First-principles data

Q: What does DFT (r2SCAN) give for orthorhombic La2AgCu [Pmc21, no. 26]?
A: The lattice parameter a is 4.811 Å, the cell parameter along the b axis is 5.826 Å, the lattice constant c is 7.624 Å, the calculated density is 6.982 g/cc, the average nearest-neighbour interatomic distance is 2.947 Å and the smallest interatomic separation is 2.836 Å.

Task: estimate the DFT (PBEsol) result for tungsten incorporated on the molybdenum sublattice (W_Mo) in D019 MoCo3 [P63/mmc, no. 194] (doped with 16.7% tungsten).
Answer: lattice parameter a 5.040 Å, lattice constant c 4.033 Å, average distance from the dopant site to its 12 nearest neighbors 2.518 Å and lattice volume change on a per-atom basis 0.115 %

Q: What does DFT (r2SCAN) give for platinum incorporated on the silver sublattice (Pt_Ag) (site 1 of 3) in orthorhombic Sc6IrAg5 [Immm, no. 71] (1 of 10 replaced)?
A: The lattice parameter a is 4.776 Å, the cell parameter along the b axis is 6.717 Å, the lattice constant c is 14.30 Å, the average distance from the dopant site to its 14 nearest neighbors is 3.093 Å and the lattice volume change on a per-atom basis is -0.982 %.

Q: What does DFT (r2SCAN) give for bismuth incorporated on the titanium sublattice (Bi_Ti) in geikielite (magnesium metatitanate) (1 of 8 replaced)?
A: The lattice parameter a is 5.121 Å, the lattice constant c is 13.92 Å, the average distance from the dopant site to its 6 nearest neighbors is 2.211 Å and the lattice volume change on a per-atom basis is 2.967 %.

Task: estimate the r2SCAN+D3(BJ) result for trigonal ordered PtS0.25Se1.75 [P3m1, no. 156].
Answer: lattice parameter a 3.705 Å and lattice constant c 20.92 Å

Q: What does rVV10 give for germanium incorporated on the sulfur sublattice (Ge_S) in 2H-niobium disulphide [P63/mmc, no. 194] (1 of 16 replaced)?
A: The lattice parameter a is 3.365 Å, the lattice constant c is 12.33 Å, the average distance from the dopant site to its 3 nearest neighbors is 2.620 Å and the lattice volume change on a per-atom basis is 0.755 %.

Task: estimate the DFT (r2SCAN) result for triclinic La6BiSb3Te2 [P-1, no. 2].
Answer: lattice parameter a 4.634 Å, cell parameter along the b axis 9.281 Å and lattice constant c 10.37 Å

Q: What does DFT (r2SCAN) give for Nb4Ru [P-1]?
A: The lattice parameter a is 2.913 Å, the cell parameter along the b axis is 4.497 Å and the lattice constant c is 6.930 Å.